{"compound": "Cu", "space_group": "Fm-3m", "system": "cleavage through a sheet of interstitial He in the (100) plane, 3.92 He per nm² or 1 per 4 primitive cells of the plane, neutral cell, cut between atomic planes 1.79 Å apart", "method": "r2SCAN+rVV10 on r2SCAN geometries", "remark": "not checked against measurements", "relaxed ΔW_sep per He atom (bulk-to-surface E_seg, negative if embrittling) [eV]": -4.29, "relaxed (W_sep − W_sep,pure)/W_sep,pure [%]": -66.1, "relaxed work of separation W_sep (both surfaces combined) [J/m2]": 1.38}